Relaxed structures from a DFT study of the Ga vacancy at the perfect screw dislocation in GaAs (F-43m)

They can include metastable forms and reference structures, such as a clean host or a free molecule. Learned potentials proposed many of the starting structures, and made any amorphous part.

The defect in the dipole's cell (As288Ga287, charge -2, net moment 1 μB), relaxed in r2SCAN:
575
Lattice="21.2493 -19.6576 2.0034 20.655 19.6576 -2.0062 0 0 16.0337" pbc="T T T"
Ga 30.11 10.244 -0.974
As 13.833 9.357 -0.774
As 27.776 9.473 -0.756
Ga 13.83 6.896 -0.692
Ga 16.148 10.184 -0.611
Ga 23.125 10.259 -0.569
As 16.145 12.64 -0.587
Ga 25.439 13.559 -0.6
As 18.508 6.114 -0.505
As 25.461 6.185 -0.544
Ga 20.818 6.957 -0.482
As 20.812 9.414 -0.534
As 23.121 12.715 -0.515
Ga 18.456 13.476 -0.491
Ga 18.528 3.659 -0.351
Ga 25.478 3.732 -0.357
As 18.432 15.93 -0.354
As 23.176 2.88 -0.289
Ga 20.735 16.779 -0.314
As 20.653 19.229 -0.064
Ga 16.386 0.359 -0.038
Ga 23.243 0.433 0.035
Ga 40.695 0.39 -0.006
As 27.777 -0.355 0.145
Ga 5.83 0.467 0.115
As 25.714 -3.642 0.431
Ga 14.101 -2.944 0.387
As 5.7 2.91 0.381
Ga 35.968 3.608 0.414
Ga 28.046 -2.812 0.562
As 33.664 2.768 0.609
Ga 8.026 3.662 0.609
As 11.827 -3.837 0.727
As 8.015 6.139 0.733
Ga 11.811 -6.252 0.774
As 30.402 -6.932 0.856
Ga 31.291 6.955 0.907
As 10.335 9.396 0.978
As 31.293 9.412 0.976
As 9.464 -6.96 1.122
Ga 10.332 6.932 1.054
Ga 32.707 -6.099 1.183
As 28.945 6.255 1.214
Ga 12.665 10.177 1.191
As 32.667 -3.624 1.279
As 12.71 2.75 1.321
Ga 26.611 10.282 1.291
Ga 28.976 3.833 1.396
As 15.01 6.076 1.359
As 17.32 9.371 1.41
As 24.291 9.453 1.423
As 26.614 12.737 1.362
Ga 14.978 13.454 1.408
Ga 7.072 -2.757 1.538
Ga 15.008 3.611 1.511
As 21.984 6.151 1.535
Ga 17.323 6.913 1.471
Ga 24.294 6.999 1.466
Ga 19.633 10.211 1.467
As 19.625 12.666 1.507
Ga 21.936 13.51 1.51
As 4.763 -3.64 1.579
Ga 35.005 -2.912 1.555
As 26.671 2.922 1.634
As 19.702 2.843 1.694
Ga 22.003 3.695 1.69
As 21.905 15.962 1.661
As 10.66 -0.623 1.815
As 34.902 -0.475 1.926
Ga 12.881 0.315 1.924
As 17.488 -0.461 2.033
Ga 2.285 0.426 1.982
Ga 19.777 0.394 1.998
Ga 37.211 0.367 1.99
As 24.438 -0.377 2.07
As 7.001 -0.324 2.111
Ga 26.747 0.48 2.199
As 20.001 -16.817 2.277
Ga 22.308 -15.966 2.298
As 22.205 -3.689 2.308
Ga 17.562 -2.911 2.287
As 22.283 -13.51 2.439
As 19.924 -6.991 2.447
As 15.263 -3.755 2.405
Ga 24.507 -2.826 2.372
As 37.167 2.811 2.366
Ga 4.542 3.717 2.401
Ga 17.622 -12.748 2.484
Ga 24.596 -12.671 2.515
As 17.619 -10.289 2.54
As 24.594 -10.211 2.55
Ga 19.932 -9.448 2.493
Ga 15.276 -6.206 2.541
Ga 22.234 -6.144 2.457
As 15.309 -13.585 2.581
As 26.913 -6.904 2.619
Ga 26.908 -9.36 2.683
As 29.263 -3.59 2.678
Ga 10.631 -2.887 2.729
As 9.179 2.986 2.733
Ga 32.351 3.596 2.733
Ga 12.967 -9.474 2.753
As 12.966 -7.026 2.769
Ga 29.237 -6.059 2.797
As 32.468 6.072 2.827
Ga 30.114 10.24 3.038
As 30.138 2.585 3.077
As 11.522 6.099 3.129
As 33.919 -7.032 3.166
Ga 8.287 -6.101 3.196
Ga 9.125 0.591 3.196
Ga 11.52 3.63 3.216
As 13.837 9.359 3.241
Ga 31.576 -2.74 3.346
Ga 13.841 6.903 3.322
Ga 27.78 7.016 3.264
As 27.781 9.466 3.264
As 8.315 -3.642 3.388
Ga 16.152 10.181 3.397
Ga 23.116 10.251 3.442
As 16.15 12.635 3.421
Ga 25.425 13.54 3.408
As 36.218 -3.752 3.534
As 18.496 6.106 3.505
As 25.463 6.191 3.46
Ga 20.808 6.952 3.527
As 20.802 9.408 3.475
As 23.108 12.705 3.494
Ga 18.459 13.476 3.519
Ga 3.554 -2.843 3.636
As 16.208 2.8 3.586
Ga 25.477 3.735 3.606
Ga 38.518 -2.911 3.671
As 23.175 2.882 3.713
Ga 18.516 3.648 3.659
As 18.437 15.929 3.656
Ga 20.736 16.782 3.699
As 38.469 -0.459 3.918
As 3.391 -0.402 3.973
As 20.96 -0.43 4.022
Ga 16.266 0.358 3.986
Ga 23.24 0.429 4.008
Ga 40.755 0.394 3.978
As 20.655 19.232 3.964
As 13.95 -0.496 4.066
As 28.125 -0.26 4.142
Ga 33.81 0.302 4.058
Ga 5.664 0.425 4.064
As 23.484 -16.781 4.277
Ga 18.819 -16.009 4.314
As 18.736 -3.734 4.304
Ga 21.035 -2.881 4.282
As 31.489 -0.398 4.323
Ga 18.758 -6.188 4.446
As 25.689 -3.657 4.42
Ga 14.085 -2.935 4.404
As 5.713 2.897 4.393
Ga 35.975 3.623 4.432
As 18.799 -13.551 4.465
As 25.763 -13.484 4.526
Ga 21.11 -12.708 4.452
As 21.102 -10.252 4.497
Ga 23.415 -9.41 4.536
As 16.45 -7.031 4.529
As 23.406 -6.955 4.484
Ga 27.956 -2.686 4.494
Ga 14.132 -12.779 4.633
Ga 16.451 -9.486 4.562
Ga 25.719 -6.106 4.576
As 33.683 2.767 4.58
Ga 28.079 -12.664 4.694
As 14.14 -10.323 4.706
As 28.077 -10.208 4.706
As 11.768 -3.713 4.737
Ga 8.002 3.828 4.677
As 30.411 -6.966 4.849
Ga 11.771 -6.177 4.794
As 7.985 6.251 4.757
Ga 30.404 -9.421 4.931
Ga 31.278 6.914 4.879
As 10.337 9.406 4.988
As 31.286 9.378 4.98
As 9.453 -6.958 5.139
Ga 29 3.591 5.081
Ga 10.332 6.949 5.063
Ga 32.766 -6.282 5.159
As 32.809 -3.867 5.202
As 28.969 6.088 5.175
Ga 12.673 10.158 5.224
Ga 26.608 10.274 5.3
As 12.712 2.725 5.363
As 15.005 6.068 5.377
As 17.318 9.369 5.422
As 24.289 9.448 5.433
As 26.602 12.728 5.375
Ga 14.989 13.43 5.425
Ga 7.058 -2.824 5.505
Ga 15.018 3.6 5.536
As 21.983 6.151 5.542
Ga 17.32 6.909 5.484
Ga 24.294 6.993 5.466
Ga 19.631 10.211 5.478
As 19.626 12.668 5.519
Ga 21.937 13.514 5.522
As 4.741 -3.664 5.585
Ga 35.076 -2.955 5.562
As 26.661 2.884 5.593
Ga 9.006 0.572 5.742
As 19.705 2.843 5.7
Ga 22.005 3.695 5.688
As 21.908 15.969 5.673
As 35.153 -0.507 5.901
Ga 26.661 0.416 5.895
As 17.515 -0.469 5.99
As 6.804 -0.404 6.041
Ga 2.284 0.431 6.028
Ga 19.797 0.394 5.98
Ga 37.39 0.369 5.985
As 24.38 -0.406 6.064
Ga 12.844 0.311 6.114
As 20.008 -16.816 6.28
Ga 22.31 -15.969 6.3
As 22.201 -3.699 6.324
Ga 17.569 -2.918 6.286
As 22.286 -13.513 6.445
As 15.273 -3.773 6.396
Ga 24.504 -2.849 6.364
As 37.195 2.803 6.365
Ga 4.533 3.723 6.384
Ga 17.628 -12.744 6.495
Ga 24.597 -12.671 6.523
Ga 19.934 -9.449 6.503
As 19.924 -6.994 6.46
Ga 15.28 -6.226 6.539
Ga 22.234 -6.152 6.466
As 15.317 -13.576 6.599
As 17.622 -10.288 6.552
As 24.587 -10.217 6.555
As 26.9 -6.937 6.613
As 29.218 -3.671 6.599
Ga 12.961 -9.505 6.735
Ga 26.905 -9.391 6.68
As 12.967 -7.054 6.735
As 9.158 2.888 6.676
Ga 32.51 3.613 6.696
Ga 29.224 -6.122 6.788
Ga 10.617 -3.02 6.846
As 31.803 -0.692 6.799
As 32.463 6.083 6.828
Ga 30.107 10.218 7.035
Ga 31.574 -3.105 7.124
As 10.691 -0.59 7.088
As 11.504 6.099 7.137
As 33.932 -7.061 7.209
Ga 8.272 -6.116 7.21
As 30.129 2.948 7.196
Ga 11.478 3.633 7.205
Ga 27.798 6.946 7.212
As 27.788 9.413 7.247
Ga 13.834 6.891 7.339
As 13.835 9.346 7.268
As 8.273 -3.659 7.407
Ga 16.151 10.174 7.414
Ga 23.121 10.258 7.449
As 16.15 12.627 7.443
Ga 25.431 13.556 7.419
Ga 29.91 0.576 7.499
As 18.507 6.118 7.515
As 25.47 6.17 7.457
Ga 20.816 6.96 7.534
As 20.807 9.416 7.486
As 23.114 12.714 7.506
Ga 18.458 13.469 7.534
As 36.24 -3.78 7.558
Ga 3.557 -2.831 7.647
As 16.239 2.808 7.603
Ga 25.49 3.716 7.577
Ga 38.532 -2.921 7.689
As 23.184 2.878 7.713
Ga 18.536 3.664 7.667
As 18.438 15.922 7.677
Ga 20.736 16.777 7.714
Ga 33.879 0.302 7.887
As 14.183 -0.515 8.044
As 38.502 -0.472 7.963
As 3.461 -0.387 7.998
As 20.948 -0.428 8.037
Ga 16.425 0.37 7.979
Ga 23.237 0.432 8.021
Ga 40.765 0.394 8.011
As 20.655 19.226 7.981
As 27.809 -0.421 8.073
Ga 5.757 0.474 8.121
As 23.476 -16.775 8.289
Ga 18.837 -16 8.324
As 18.732 -3.732 8.315
Ga 21.032 -2.879 8.292
As 25.711 -3.661 8.423
Ga 14.125 -2.964 8.406
As 5.685 2.92 8.399
Ga 35.981 3.586 8.432
As 18.809 -13.546 8.473
As 25.761 -13.478 8.537
Ga 21.118 -12.705 8.459
As 21.108 -10.25 8.506
Ga 23.421 -9.409 8.546
As 16.445 -7.029 8.541
As 23.412 -6.954 8.492
Ga 18.755 -6.187 8.456
Ga 28.05 -2.862 8.536
Ga 14.134 -12.765 8.644
Ga 16.448 -9.485 8.572
Ga 25.729 -6.117 8.579
As 33.668 2.719 8.598
Ga 7.994 3.728 8.639
Ga 28.065 -12.628 8.738
As 14.129 -10.305 8.72
As 28.071 -10.184 8.73
As 11.855 -3.885 8.732
Ga 11.813 -6.303 8.795
As 7.998 6.187 8.75
Ga 30.405 -9.418 8.944
As 30.406 -6.962 8.858
Ga 31.294 6.931 8.898
As 10.332 9.407 9.001
As 31.289 9.393 8.99
As 9.461 -6.982 9.137
Ga 10.327 6.946 9.077
Ga 32.748 -6.231 9.162
As 32.752 -3.797 9.202
As 28.96 6.177 9.215
Ga 12.662 10.185 9.231
As 12.729 2.781 9.343
Ga 28.932 3.731 9.279
Ga 26.622 10.267 9.284
As 15.015 6.09 9.391
As 17.322 9.375 9.438
As 24.299 9.447 9.433
As 26.622 12.73 9.368
Ga 14.977 13.449 9.433
Ga 35.055 -2.951 9.542
Ga 7.048 -2.771 9.542
Ga 15.031 3.629 9.54
As 21.991 6.152 9.547
Ga 17.329 6.919 9.495
Ga 24.304 6.991 9.467
Ga 19.635 10.214 9.49
As 19.624 12.668 9.535
Ga 21.934 13.511 9.534
As 4.743 -3.643 9.597
As 26.64 2.911 9.619
As 10.71 -0.57 9.68
As 19.716 2.844 9.709
Ga 22.016 3.697 9.694
As 21.901 15.962 9.689
As 35.033 -0.512 9.891
Ga 12.95 0.36 9.924
As 17.517 -0.463 10.045
Ga 37.31 0.344 9.975
Ga 2.273 0.431 10.02
Ga 19.8 0.396 10.014
Ga 26.697 0.483 10.033
As 24.42 -0.401 10.067
As 6.937 -0.334 10.085
As 20.013 -16.815 10.294
Ga 22.313 -15.96 10.315
As 22.214 -3.694 10.328
Ga 17.575 -2.915 10.304
As 15.277 -3.767 10.424
Ga 24.526 -2.853 10.376
As 37.182 2.786 10.379
Ga 4.535 3.726 10.421
As 22.285 -13.506 10.458
Ga 17.624 -12.756 10.503
Ga 24.596 -12.668 10.534
Ga 19.934 -9.453 10.511
As 19.928 -6.995 10.467
Ga 22.239 -6.15 10.474
As 15.309 -13.603 10.6
As 17.62 -10.296 10.559
As 24.591 -10.21 10.567
As 26.906 -6.913 10.63
Ga 15.282 -6.22 10.556
Ga 26.903 -9.365 10.699
As 29.25 -3.646 10.653
Ga 10.623 -2.909 10.656
As 31.756 -0.487 10.7
As 9.176 3.039 10.715
Ga 32.483 3.623 10.742
Ga 12.966 -9.494 10.77
As 12.972 -7.045 10.79
Ga 29.237 -6.11 10.806
As 32.466 6.09 10.841
Ga 9.046 0.631 11.016
Ga 30.116 10.248 11.046
Ga 31.578 -2.874 11.125
As 11.521 6.116 11.147
As 33.911 -7.023 11.215
Ga 8.294 -6.099 11.204
Ga 11.53 3.648 11.241
As 30.117 2.974 11.289
Ga 27.78 7.009 11.253
As 13.829 9.385 11.28
As 27.785 9.462 11.263
As 8.318 -3.629 11.383
Ga 13.839 6.923 11.351
Ga 16.15 10.193 11.423
Ga 25.433 13.541 11.417
As 18.507 6.11 11.523
As 25.467 6.186 11.471
Ga 20.818 6.953 11.542
As 20.81 9.408 11.492
Ga 23.125 10.249 11.455
As 16.14 12.647 11.454
As 23.117 12.703 11.509
Ga 18.452 13.481 11.545
As 36.206 -3.76 11.564
As 16.228 2.808 11.603
Ga 25.473 3.735 11.624
Ga 38.509 -2.918 11.697
Ga 3.549 -2.84 11.662
Ga 29.974 0.593 11.73
As 23.179 2.88 11.726
Ga 18.534 3.654 11.675
As 18.421 15.934 11.689
Ga 20.725 16.783 11.726
Ga 33.738 0.314 11.927
As 13.989 -0.491 12.041
As 38.461 -0.468 11.962
As 3.388 -0.4 12
As 20.977 -0.429 12.042
Ga 16.294 0.367 11.983
Ga 23.259 0.433 12.03
Ga 40.747 0.389 12.022
As 20.646 19.231 12.006
As 27.824 -0.384 12.149
Ga 5.658 0.43 12.088
As 23.479 -16.776 12.299
Ga 18.827 -16.01 12.332
As 18.744 -3.733 12.324
Ga 21.046 -2.881 12.302
As 25.704 -3.654 12.446
Ga 14.084 -2.934 12.404
As 5.716 2.903 12.404
Ga 35.976 3.595 12.446
As 18.802 -13.553 12.485
As 25.763 -13.475 12.546
Ga 21.114 -12.707 12.472
As 21.105 -10.249 12.518
As 16.453 -7.031 12.549
As 23.411 -6.95 12.505
Ga 18.762 -6.188 12.464
Ga 16.454 -9.487 12.58
Ga 23.42 -9.408 12.557
Ga 25.728 -6.112 12.599
Ga 28.032 -2.843 12.565
As 33.666 2.738 12.624
Ga 14.143 -12.779 12.65
Ga 28.073 -12.64 12.722
As 14.141 -10.323 12.728
As 28.076 -10.188 12.729
As 11.757 -3.674 12.711
Ga 8.008 3.831 12.694
Ga 11.769 -6.149 12.787
As 7.989 6.257 12.771
As 30.406 -6.945 12.874
Ga 31.291 6.947 12.917
Ga 30.405 -9.405 12.955
As 10.335 9.425 13.01
As 31.289 9.407 12.996
Ga 10.335 6.961 13.085
As 9.457 -6.945 13.151
Ga 32.732 -6.164 13.168
As 32.716 -3.718 13.209
As 28.946 6.225 13.237
Ga 12.651 10.233 13.243
Ga 28.909 3.79 13.329
Ga 26.611 10.286 13.305
As 12.728 2.737 13.358
As 15.015 6.075 13.389
As 17.324 9.375 13.439
As 24.296 9.447 13.445
As 26.613 12.74 13.383
Ga 14.962 13.47 13.445
Ga 7.069 -2.81 13.526
Ga 15.024 3.61 13.547
Ga 17.327 6.916 13.5
Ga 24.299 6.992 13.488
Ga 19.638 10.215 13.494
As 19.632 12.671 13.535
Ga 21.945 13.515 13.536
As 4.755 -3.664 13.595
Ga 35.026 -2.925 13.562
Ga 9.072 0.515 13.56
As 21.989 6.149 13.558
As 19.711 2.842 13.718
As 26.629 2.931 13.652
Ga 22.012 3.694 13.714
As 21.919 15.97 13.687
As 34.974 -0.486 13.902
As 17.508 -0.463 14.007
As 6.857 -0.389 14.023
Ga 12.826 0.301 14.043
Ga 37.263 0.35 13.978
Ga 19.797 0.393 13.999
As 24.393 -0.393 14.091
Ga 2.288 0.428 14.065
Ga 26.657 0.502 14.089
As 20.006 -16.818 14.303
Ga 22.308 -15.969 14.323
As 22.214 -3.689 14.345
Ga 17.56 -2.912 14.298
As 15.261 -3.759 14.41
Ga 24.524 -2.843 14.403
As 37.177 2.792 14.388
Ga 4.54 3.717 14.402
As 22.288 -13.511 14.466
Ga 17.622 -12.751 14.513
Ga 24.6 -12.668 14.546
Ga 19.933 -9.448 14.523
As 19.926 -6.991 14.48
Ga 22.238 -6.146 14.488
As 15.308 -13.595 14.616
As 17.62 -10.291 14.572
As 24.593 -10.211 14.577
As 26.908 -6.919 14.644
Ga 15.277 -6.211 14.552
As 9.17 2.831 14.644
Ga 12.962 -9.474 14.749
Ga 26.911 -9.379 14.709
As 12.959 -7.02 14.744
As 29.241 -3.628 14.673
Ga 29.232 -6.094 14.821
Ga 10.633 -2.933 14.842
Ga 32.474 3.637 14.755
As 32.464 6.107 14.857
As 10.721 -0.52 14.956
As 31.69 -0.434 14.955
As 11.506 6.087 15.146
As 33.883 -6.959 15.239
Ga 8.281 -6.087 15.228
Ga 31.561 -2.841 15.182
Ga 11.473 3.612 15.204
As 30.105 3.056 15.308
Ga 27.766 7.028 15.279
As 8.296 -3.63 15.423
As 36.183 -3.738 15.581
As 16.232 2.801 15.614
Ga 38.488 -2.906 15.711
Ga 3.573 -2.833 15.663
Ga 29.888 0.71 15.85
As 14.136 -0.501 16.045
As 38.398 -0.458 15.983
As 3.512 -0.388 16.011
Ga 33.75 0.366 15.967
As 20.945 -0.423 16.058
As 23.479 -16.776 16.31
Ga 18.822 -16.008 16.34
As 18.724 -3.724 16.328
Ga 21.026 -2.874 16.31
As 18.802 -13.552 16.491
Ga 21.113 -12.707 16.477
As 21.108 -10.249 16.524
As 23.415 -6.948 16.514
Ga 18.75 -6.179 16.472
As 25.769 -13.481 16.556
Ga 16.446 -9.474 16.588
Ga 23.422 -9.405 16.566
As 16.439 -7.018 16.557
Ga 25.73 -6.1 16.609
Ga 14.133 -12.751 16.659
As 14.127 -10.287 16.732
Ga 28.079 -12.639 16.764
As 28.079 -10.186 16.755
Ga 30.408 -9.397 16.968
